Calculated properties

Gd2Cl3 (C2/m), neutral Gd vacancy (5-fold site), 30-atom cell by HSE06+SOC => calculated largest gap near E$_F$ 0.771 eV, calculated occupied-unoccupied gap 0.771 eV [experiment: undoped Gd2Cl3 (C2/m): band gap 0.85 eV (from slope of log resistivity vs 1/T, resistivity versus temperature)]
C1 Ge5 Si2 (Cmm2), B$_\text{C}$ defect, 1 in 4 by r2SCAN+D3(BJ)-ATM (remark: doubtful) => D(E) averaged from about 0.4 eV below to about 0.4 eV above E$_F$ 0.193 states/eV per atom